DFT results

- clean InAs(001)-β2(2×4), reaction PH3(g) → PH2* + H* (dissociative adsorption; PH2 goes to the In atom and H to the As atom) at a threefold atom at the trench's edge and the dimer atom that it bears (bare In and bare As), 2.96 nm² cell: r2SCAN+rVV10 P-In bond length of the newly formed bond in the product 2.53 Å, H-As bond length of the newly formed bond in the product 1.51 Å